Computed values

Within HSE06-D3(BJ)//r2SCAN+rVV10, the reaction Ru(tmm)(CO)3 → Ru(tmm)(CO)2* + CO (Ru(tmm)(CO)3 = tricarbonyl(trimethylenemethane)ruthenium) on a-Al2O3 (7.2 OH/nm²) (1.11 nm² periodic slab model) (remark: not checked against measurements; one patch of a glass that a learned potential made; the slab has a lower form) is found to have a final-state energy with products adsorbed, relative to reactants at infinite separation of 0.13 eV, a reaction energy between isolated reactants and isolated products of 0.47 eV and an energy required to desorb the gaseous product of 0.34 eV.

HCl on fluorinated r-TiO2(110) with terminal and bridging F densities of 5.2 and 5.2 nm⁻² (0.87 intact molecules per nm²) was studied in RPA+rSE@PBEsol//r2SCAN+rVV10 (remark: not checked against measurements; depends on the slab's thickness; the surface is metastable, as it has a lower form), where its ΔE_ads (negative means binding) equals -0.22 eV.

Within scalar-relativistic r2SCAN, the Br + Os system (two neutral atoms in free space) (sign convention: + for a positive Os end, state: lowest found) is found to have an electric dipole moment μ(r = 0.8 Å) of -1.95 D, an electric dipole moment μ(r = 0.9 Å) of -1.09 D, an electric dipole moment μ(r = 1 Å) of -1.78 D, an electric dipole moment μ(r = 1.1 Å) of -1.51 D, an electric dipole moment μ(r = 1.2 Å) of -0.92 D and an electric dipole moment μ(r = 1.3 Å) of -0.55 D.

Within ωB97M-V/SMD//B3LYP-D4, the second transition state in the aqueous oxidation of the Si-H bond of Si(SiH3)2(OH)-H (a cluster model of silicon) by HO2⁻ (3 further explicit waters, etchant at 1 mol/L, multistep oxidation; at this point: H-O forms, Si-H breaks, O-O breaks and H transfer) is found to have a Wiberg index of the scissile Si–H bond to the leaving group of 0.53, a partial charge on the central Si from IAO population analysis of 0.89 e and an IAO atomic charge on the departing H atom of -0.18 e.